Computed values

* cubic Cu (space group #225), random substitution of copper by zirconium, 5.8 for every 100 atomic sites of the perfect crystal: GGA-PBEsol shortest distance from Zr to the nearest Zr 2.80 Å, shortest distance from Zr to the nearest Cu 2.53 Å, shortest distance from Cu to the nearest Cu 2.34 Å